CuGaSnS₄ in I4̄, #82 by derived from the RPA on formation and cohesion (on r²SCAN's orbitals) → RPA-calculated energy of formation per atom of sulfur -1.10 eV